Computed values

Task: estimate the r2SCAN+rVV10//rev-vdW-DF2 result for adsorbed BH on the (111) surface of copper (supercell area of 0.9 nm²) (remark: at best metastable in rev-vdW-DF2).
Answer: E_form per adsorbate (mean, 17.7 nm⁻², reference states BH3(g), H2(g)) -1.08 eV and E_form per adsorbate (mean, 22.2 nm⁻², reference states BH3(g), H2(g)) -0.88 eV

Task: estimate the rev-vdW-DF2 result for NH adsorbed on Co/Si-terminated CoSi2(110) (supercell area of 1.21 nm²) (remark: not checked against measurements; the surface itself rearranges; a structure isn't fully relaxed; may be far too high, as forms that rebuild the surface were set aside).
Answer: E_form per adsorbate (mean, 14.8 nm⁻², reference states NH3(g), H2(g)) -0.12 eV

Q: What does optB88-vdW//rev-vdW-DF2 give for atomic aluminum overlayer on the iridium (100) surface (supercell area of 1.19 nm²) (remark: not checked against measurements)?
A: The mean energy of formation per adsorbate from Al(s) at 0.8 per nm² is -2.16 eV, the mean energy of formation per adsorbate from Al(s) at 3.4 per nm² is -2.07 eV, the mean energy of formation per adsorbate from Al(s) at 5.0 per nm² is -2.06 eV, the mean energy of formation per adsorbate from Al(s) at 6.7 per nm² is -2.05 eV, the mean energy of formation per adsorbate from Al(s) at 8.4 per nm² is -1.84 eV and the mean energy of formation per adsorbate from Al(s) at 10.1 per nm² is -1.68 eV.

Q: What does r2SCAN+rVV10//rev-vdW-DF2 give for an adlayer of fluorine atoms on the Ni/Si-terminated NiSi(010) slab (bulk lattice parameters b < a < c) (supercell area of 1.16 nm²) (remark: not checked against measurements; at best metastable in rev-vdW-DF2; lies above a mixture of thinner and denser layers in rev-vdW-DF2)?
A: The mean formation energy per adsorbate at 7.8 per nm², against F2(g) is -4.40 eV and the mean formation energy per adsorbate at 8.7 per nm², against F2(g) is -4.26 eV.

Q: What does r2SCAN+rVV10//rev-vdW-DF2 give for an adlayer of SiH on Si-terminated tetragonal WSi2(112) (1.24 nm² cell) (remark: not checked against measurements; the surface itself rearranges)?
A: The E_form per adsorbate (mean, 2.4 nm⁻², reference states SiH4(g), H2(g)) is -0.36 eV, the E_form per adsorbate (mean, 4.8 nm⁻², reference states SiH4(g), H2(g)) is -0.33 eV, the E_form per adsorbate (mean, 10.5 nm⁻², reference states SiH4(g), H2(g)) is -0.25 eV and the E_form per adsorbate (mean, 12.1 nm⁻², reference states SiH4(g), H2(g)) is -0.18 eV.

Q: What does rev-vdW-DF2 give for an adlayer of (CH3)3CN on Si-terminated hexagonal MoSi2(10-11) (1.07 nm² cell) (remark: not checked against measurements; the surface itself rearranges; a forced packing, past saturation)?
A: The mean energy of formation per adspecies at a surface density of 4.7 nm⁻², relative to CH4(g), NH3(g) and H2(g) is 2.87 eV.

Task: estimate the r2SCAN+rVV10//rev-vdW-DF2 result for an adlayer of atomic Si on Mo(321) (1.11 nm² cell).
Answer: E_form per adsorbate (mean, 13.5 nm⁻², reference states SiH4(g), H2(g)) -1.11 eV and E_form per adsorbate (mean, 16.2 nm⁻², reference states SiH4(g), H2(g)) -0.96 eV

Q: What does optB88-vdW//rev-vdW-DF2 give for adsorbed Al(CH3) on the (10-11) surface of ruthenium (supercell area of 0.93 nm²) (remark: not checked against measurements)?
A: The integral formation energy per adsorbate at 1.1 nm⁻², Al(s)/CH4(g)/H2(g) references is -1.58 eV, the integral formation energy per adsorbate at 2.2 nm⁻², Al(s)/CH4(g)/H2(g) references is -1.60 eV, the integral formation energy per adsorbate at 5.4 nm⁻², Al(s)/CH4(g)/H2(g) references is -1.60 eV, the integral formation energy per adsorbate at 6.5 nm⁻², Al(s)/CH4(g)/H2(g) references is -1.57 eV, the integral formation energy per adsorbate at 7.6 nm⁻², Al(s)/CH4(g)/H2(g) references is -1.50 eV and the integral formation energy per adsorbate at 8.6 nm⁻², Al(s)/CH4(g)/H2(g) references is -1.43 eV.

Task: estimate the rev-vdW-DF2 result for Cl adlayer on the Si-terminated TaSi2(10-12) surface (supercell area of 1.53 nm²) (remark: not checked against measurements; the surface itself rearranges; at best metastable in rev-vdW-DF2).
Answer: mean formation energy per adsorbate at 9.2 per nm², against Cl2(g) -1.92 eV

Task: estimate the r2SCAN+rVV10//rev-vdW-DF2 result for SiF overlayer on CsCl-structured RuSi(110) with both Ru and Si exposed (supercell area of 0.97 nm²) (remark: not checked against measurements; the surface itself rearranges).
Answer: mean energy of formation per adspecies at a surface density of 9.3 nm⁻², relative to HF(g), SiH4(g) and H2(g) -1.66 eV, mean energy of formation per adspecies at a surface density of 10.3 nm⁻², relative to HF(g), SiH4(g) and H2(g) -1.59 eV and mean energy of formation per adspecies at a surface density of 12.3 nm⁻², relative to HF(g), SiH4(g) and H2(g) -1.40 eV

Q: What does optB88-vdW//rev-vdW-DF2 give for the CH3CH(CH3)O adlayer on the Si/Ti-terminated C54-TiSi2(131) surface (a < b < c) (supercell area of 1.11 nm²) (remark: not checked against measurements)?
A: The mean energy of formation per adspecies at a surface density of 0.9 nm⁻², relative to CH4(g), H2O(g) and H2(g) is 0.01 eV, the mean energy of formation per adspecies at a surface density of 1.8 nm⁻², relative to CH4(g), H2O(g) and H2(g) is -0.04 eV, the mean energy of formation per adspecies at a surface density of 2.7 nm⁻², relative to CH4(g), H2O(g) and H2(g) is -0.08 eV, the mean energy of formation per adspecies at a surface density of 3.6 nm⁻², relative to CH4(g), H2O(g) and H2(g) is 0.11 eV, the mean energy of formation per adspecies at a surface density of 4.5 nm⁻², relative to CH4(g), H2O(g) and H2(g) is 0.31 eV and the mean energy of formation per adspecies at a surface density of 5.4 nm⁻², relative to CH4(g), H2O(g) and H2(g) is 0.63 eV.

Task: estimate the optB88-vdW//rev-vdW-DF2 result for adsorbed SiCl on the Ni-terminated (100) surface of δ-Ni2Si (axis setting b < a < c) (supercell area of 1.05 nm²) (remark: not checked against measurements).
Answer: mean energy of formation per adspecies at a surface density of 1.0 nm⁻², relative to SiH4(g), HCl(g) and H2(g) -1.66 eV, mean energy of formation per adspecies at a surface density of 5.7 nm⁻², relative to SiH4(g), HCl(g) and H2(g) -1.82 eV, mean energy of formation per adspecies at a surface density of 7.6 nm⁻², relative to SiH4(g), HCl(g) and H2(g) -1.86 eV, mean energy of formation per adspecies at a surface density of 8.6 nm⁻², relative to SiH4(g), HCl(g) and H2(g) -1.69 eV, mean energy of formation per adspecies at a surface density of 9.6 nm⁻², relative to SiH4(g), HCl(g) and H2(g) -1.55 eV and mean energy of formation per adspecies at a surface density of 10.5 nm⁻², relative to SiH4(g), HCl(g) and H2(g) -1.39 eV

Task: estimate the r2SCAN+rVV10//rev-vdW-DF2 result for CHC/NbSi2(10-12) adlayer system with Si termination (supercell area of 1.53 nm²) (remark: not checked against measurements; the surface itself rearranges; at best metastable in rev-vdW-DF2; lies above a mixture of thinner and denser layers in rev-vdW-DF2).
Answer: E_form per adsorbate (mean, 11.7 nm⁻², reference states CH4(g), H2(g)) 3.76 eV

Task: estimate the RPBE//rev-vdW-DF2 result for an adlayer of atomic O on Si-terminated NiSi2(111) (1.15 nm² cell) (remark: not checked against measurements).
Answer: mean formation energy per adsorbate at 0.9 per nm², against O2(g) -2.25 eV

Task: estimate the r2SCAN+rVV10//rev-vdW-DF2 result for the CH3C adlayer on the N-terminated ε-TaN(10-11) surface (supercell area of 1.12 nm²) (remark: not checked against measurements; the surface itself rearranges).
Answer: E_form per adsorbate (mean, 10.7 nm⁻², reference states CH4(g), H2(g)) 2.51 eV

Q: What does rev-vdW-DF2 give for a layer of adsorbed NH on the Al-terminated γ-TiAl(110) slab (supercell area of 1.37 nm²) (remark: not checked against measurements; the surface itself rearranges; lies above a mixture of thinner and denser layers in rev-vdW-DF2)?
A: The E_form per adsorbate (mean, 11.0 nm⁻², reference states NH3(g), H2(g)) is -0.89 eV.

Q: What does optB88-vdW//rev-vdW-DF2 give for an adlayer of Cp on Al-terminated Al3Ti(110) (1.87 nm² cell) (remark: not checked against measurements)?
A: The E_form per adsorbate (mean, 3.7 nm⁻², reference states CH4(g), H2(g)) is 5.33 eV, the E_form per adsorbate (mean, 4.3 nm⁻², reference states CH4(g), H2(g)) is 5.36 eV and the E_form per adsorbate (mean, 5.4 nm⁻², reference states CH4(g), H2(g)) is 5.89 eV.

Task: estimate the RPBE//rev-vdW-DF2 result for the Rh(211) surface with a 2,4-pentanedionate adlayer (1.07 nm² cell, acac: acetylacetonate) (remark: not checked against measurements; a forced packing, past saturation).
Answer: mean energy of formation per adspecies at a surface density of 5.6 nm⁻², relative to CH4(g), H2O(g) and H2(g) 8.55 eV

Task: estimate the optB88-vdW//rev-vdW-DF2 result for atomic Si adlayer on Al-terminated θ-CuAl2(001) (supercell area of 1.46 nm²) (remark: not checked against measurements; at best metastable in rev-vdW-DF2).
Answer: E_form per adsorbate (mean, 16.4 nm⁻², reference states SiH4(g), H2(g)) 0.16 eV and E_form per adsorbate (mean, 17.8 nm⁻², reference states SiH4(g), H2(g)) 0.23 eV

Q: What does optB88-vdW//rev-vdW-DF2 give for adsorbed NH2 on the (111) surface of nickel (supercell area of 0.85 nm²) (remark: not checked against measurements; at best metastable in rev-vdW-DF2)?
A: The E_form per adsorbate (mean, 14.2 nm⁻², reference states NH3(g), H2(g)) is 0.31 eV.

Q: What does rev-vdW-DF2 give for SiF-covered Si-terminated ZrSi2(021) (c < a < b setting) (supercell area of 0.92 nm²) (remark: not checked against measurements)?
A: The mean energy of formation per adspecies at a surface density of 1.1 nm⁻², relative to HF(g), SiH4(g) and H2(g) is -1.96 eV, the mean energy of formation per adspecies at a surface density of 4.4 nm⁻², relative to HF(g), SiH4(g) and H2(g) is -1.53 eV, the mean energy of formation per adspecies at a surface density of 6.6 nm⁻², relative to HF(g), SiH4(g) and H2(g) is -1.44 eV, the mean energy of formation per adspecies at a surface density of 8.7 nm⁻², relative to HF(g), SiH4(g) and H2(g) is -1.39 eV, the mean energy of formation per adspecies at a surface density of 10.9 nm⁻², relative to HF(g), SiH4(g) and H2(g) is -1.32 eV and the mean energy of formation per adspecies at a surface density of 14.2 nm⁻², relative to HF(g), SiH4(g) and H2(g) is -1.01 eV.

Task: estimate the r2SCAN+rVV10//rev-vdW-DF2 result for an adlayer of Al(CH3) on Co(0001) (0.85 nm² cell) (remark: not checked against measurements; the surface itself rearranges; at best metastable in rev-vdW-DF2; a forced packing, past saturation; its magnetic state may differ from rev-vdW-DF2's).
Answer: integral formation energy per adsorbate at 12.9 nm⁻², Al(s)/CH4(g)/H2(g) references 0.48 eV

Q: What does rev-vdW-DF2 give for an adlayer of Cp on Si-terminated MnP-type RhSi(011) (axes b < a < c) (supercell area of 1.58 nm²) (remark: not checked against measurements)?
A: The E_form per adsorbate (mean, 0.6 nm⁻², reference states CH4(g), H2(g)) is 5.00 eV, the E_form per adsorbate (mean, 1.3 nm⁻², reference states CH4(g), H2(g)) is 5.11 eV, the E_form per adsorbate (mean, 1.9 nm⁻², reference states CH4(g), H2(g)) is 5.15 eV, the E_form per adsorbate (mean, 2.5 nm⁻², reference states CH4(g), H2(g)) is 5.14 eV, the E_form per adsorbate (mean, 3.2 nm⁻², reference states CH4(g), H2(g)) is 5.22 eV and the E_form per adsorbate (mean, 3.8 nm⁻², reference states CH4(g), H2(g)) is 5.31 eV.

Q: What does rev-vdW-DF2 give for an atomic Br overlayer on the mixed Sc/Si termination of ScSi(010) (axis convention c < a < b) (supercell area of 1.16 nm²) (remark: not checked against measurements; at best metastable in rev-vdW-DF2; the program warned about an electronic state)?
A: The mean formation energy per adsorbate at 9.5 per nm², against Br2(g) is -2.11 eV.

Q: What does rev-vdW-DF2 give for a layer of I adatoms on the Mo/N-terminated β-Mo2N(001) surface (supercell area of 1.08 nm²) (remark: not checked against measurements)?
A: The mean formation energy per adsorbate at 0.9 per nm², against I2(g) is -2.71 eV, the mean formation energy per adsorbate at 1.9 per nm², against I2(g) is -2.70 eV, the mean formation energy per adsorbate at 2.8 per nm², against I2(g) is -2.62 eV, the mean formation energy per adsorbate at 3.7 per nm², against I2(g) is -2.56 eV, the mean formation energy per adsorbate at 4.6 per nm², against I2(g) is -2.51 eV and the mean formation energy per adsorbate at 5.6 per nm², against I2(g) is -2.47 eV.

Q: What does RPBE//rev-vdW-DF2 give for NH adsorbed on N/Ti-terminated TiN(100) (supercell area of 1.07 nm²) (remark: not checked against measurements; the surface itself rearranges; may be far too high, as forms that rebuild the surface were set aside)?
A: The E_form per adsorbate (mean, 7.5 nm⁻², reference states NH3(g), H2(g)) is 1.26 eV.

Q: What does rev-vdW-DF2 give for an adlayer of SiH on Si-terminated IrSi(011) (axes b < a < c) (supercell area of 1.57 nm²) (remark: not checked against measurements; at best metastable in rev-vdW-DF2)?
A: The E_form per adsorbate (mean, 5.1 nm⁻², reference states SiH4(g), H2(g)) is -1.17 eV and the E_form per adsorbate (mean, 10.2 nm⁻², reference states SiH4(g), H2(g)) is -0.68 eV.

Task: estimate the optB88-vdW//rev-vdW-DF2 result for Al/Ni-terminated NiAl(110) with an adlayer of C atoms (supercell area of 0.94 nm²) (remark: not checked against measurements; the surface itself rearranges).
Answer: E_form per adsorbate (mean, 6.4 nm⁻², reference states CH4(g), H2(g)) 2.66 eV and E_form per adsorbate (mean, 8.5 nm⁻², reference states CH4(g), H2(g)) 2.76 eV

Task: estimate the rev-vdW-DF2 result for an adlayer of atomic I on Si-terminated TiSi(210) (axes b < c < a) (0.97 nm² cell) (remark: not checked against measurements; lies above a mixture of thinner and denser layers in rev-vdW-DF2).
Answer: mean formation energy per adsorbate at 2.1 per nm², against I2(g) -1.61 eV

Q: What does optB88-vdW//rev-vdW-DF2 give for an adlayer of SiF on Co/Si-terminated CoSi(100) (1.17 nm² cell) (remark: not checked against measurements; lies above a mixture of thinner and denser layers in rev-vdW-DF2)?
A: The mean energy of formation per adspecies at a surface density of 13.7 nm⁻², relative to HF(g), SiH4(g) and H2(g) is -1.32 eV.

Task: estimate the rev-vdW-DF2 result for N(CH3)2 adsorbed on Hf/N-terminated HfN(100) (supercell area of 1.03 nm²) (remark: not checked against measurements; a forced packing, past saturation; the program warned about an electronic state).
Answer: mean energy of formation per adspecies at a surface density of 6.8 nm⁻², relative to CH4(g), NH3(g) and H2(g) 1.44 eV and mean energy of formation per adspecies at a surface density of 7.8 nm⁻², relative to CH4(g), NH3(g) and H2(g) 2.21 eV

Q: What does rev-vdW-DF2 give for CHC adsorbed on Al/Rh-terminated RhAl(110) (supercell area of 1.01 nm²) (remark: not checked against measurements)?
A: The E_form per adsorbate (mean, 1.0 nm⁻², reference states CH4(g), H2(g)) is 3.07 eV, the E_form per adsorbate (mean, 2.0 nm⁻², reference states CH4(g), H2(g)) is 3.09 eV, the E_form per adsorbate (mean, 4.0 nm⁻², reference states CH4(g), H2(g)) is 3.07 eV, the E_form per adsorbate (mean, 4.9 nm⁻², reference states CH4(g), H2(g)) is 3.28 eV, the E_form per adsorbate (mean, 5.9 nm⁻², reference states CH4(g), H2(g)) is 3.46 eV and the E_form per adsorbate (mean, 7.9 nm⁻², reference states CH4(g), H2(g)) is 3.85 eV.